DFT results

| compound | space group | functional | result |
|---|---|---|---|
| orthorhombic CuCrVS₄ | Imma | r²SCAN | average Bader volume of Cu 13.2 Å3; average Bader volume of Cr 9.6 Å3; average Bader volume of V 9.2 Å3; average Bader volume of S 21.9 Å3 |
| trigonal LaAl₂Ge₂ | P3̄m1 | r²SCAN | average Bader volume of La 23.6 Å3; average Bader volume of Al 10.0 Å3; average Bader volume of Ge 34.5 Å3 |
| tetragonal Ba₂CdTe₂F₂ | P4̄m2 | r2SCAN+rVV10 | average Bader volume of Ba 25.5 Å3; average Bader volume of Cd 23.6 Å3; average Bader volume of Te 45.5 Å3; average Bader volume of F 15.0 Å3 |
| hexagonal Nb₄GaC₂S | P6̄m2 | r²SCAN | average Bader volume of Nb 12.9 Å3; average Bader volume of Ga 20.1 Å3; average Bader volume of C 11.4 Å3; average Bader volume of S 18.2 Å3 |
| tetragonal Hf₃Mn₂Au | P4/mmm | r²SCAN | average Bader volume of Hf 16.1 Å3; average Bader volume of Mn 18.3 Å3; average Bader volume of Au 24.3 Å3 |
| monoclinic Ag₂BiF₆ | C2/m | r²SCAN | average Bader volume of Ag 19.3 Å3; average Bader volume of Bi 16.8 Å3; average Bader volume of F 14.7 Å3 |
| BaAl3 | Pmma | r²SCAN | average Bader volume of Ba 29.6 Å3; average Bader volume of Al 24.2 Å3 |
| BiCu2VO6 | P-1 | r2SCAN+U | average Bader volume of Bi 19.8 Å3; average Bader volume of Cu 10.0 Å3; average Bader volume of V 7.5 Å3; average Bader volume of O 13.4 Å3 |
| monoclinic K₃NpSb₂Se₆ | C2/m | r2SCAN+rVV10 | average Bader volume of K 21.5 Å3; average Bader volume of Np 22.6 Å3; average Bader volume of Sb 22.6 Å3; average Bader volume of Se 36.7 Å3 |
| triclinic C₁₈H₁₁IN₂O | P1̄ | r2SCAN+rVV10 | average Bader volume of C 10.0 Å3; average Bader volume of H 6.4 Å3; average Bader volume of O 17.3 Å3; average Bader volume of N 13.2 Å3; average Bader volume of I 46.2 Å3 |
| triclinic C₁₀H₉ClN₂O | P1̄ | r2SCAN+rVV10 | average Bader volume of C 9.7 Å3; average Bader volume of H 5.9 Å3; average Bader volume of O 17.3 Å3; average Bader volume of N 11.6 Å3; average Bader volume of Cl 30.1 Å3 |
| SrRuIrB2 | I-4m2 | r²SCAN | average Bader volume of Sr 19.2 Å3; average Bader volume of Ru 19.0 Å3; average Bader volume of Ir 21.6 Å3; average Bader volume of B 11.9 Å3 |
| α-BiI | C2/m | r2SCAN+rVV10 | average Bader volume of Bi 33.8 Å3; average Bader volume of I 46.7 Å3 |
| orthorhombic Ca₃Ni₂P₃ | Cmcm | r²SCAN | average Bader volume of Ca 13.5 Å3; average Bader volume of Ni 15.0 Å3; average Bader volume of P 25.0 Å3 |
| monoclinic PbGeS₃ | P2₁/c | r2SCAN+rVV10 | average Bader volume of Pb 26.4 Å3; average Bader volume of Ge 12.6 Å3; average Bader volume of S 28.4 Å3 |
| triclinic C₁₂H₁₂Br₃N₂Sb | P1̄ | r2SCAN+rVV10 | average Bader volume of N 14.6 Å3; average Bader volume of H 6.3 Å3; average Bader volume of C 10.5 Å3; average Bader volume of Sb 20.4 Å3; average Bader volume of Br 39.5 Å3 |